AlGa2Zr6 (P-62m, hexagonal) by GGA-PBEsol → K0 110 GPa
Nb2Ta (P4/mmm, tetragonal) by r²SCAN → mean density of states in a window of roughly ±0.4 eV centred on EF 1.352 states/eV per atom, ω_max(Γ) of the simulation cell 207.7 cm^-1
Sn4GeSeTe4 (R3m, rhombohedral) by GGA-PBEsol (remark: doubtful: the gap is so narrow that the bands may be crossed or inverted) → calculated smallest direct gap 0.164 eV
YCaB2O6 (R-3, rhombohedral) by HISS (remark: without LO-TO splitting) → highest-frequency Γ mode without LO–TO splitting 1286 cm^-1